At the r2SCAN+U level, NpV2PoO8 (Cm) shows a magnitude of the Np spin magnetic moment with spin-orbit coupling of 3.05 μB and a net spin moment with SOC of 4.75 μB per formula unit. At the DFT-r2SCAN level, Rb2GdIrO6 (Fm-3m, no. 225) shows a magnitude of the Gd spin magnetic moment with spin-orbit coupling of 6.81 μB and a magnitude of the Ir spin magnetic moment with spin-orbit coupling of 0.58 μB.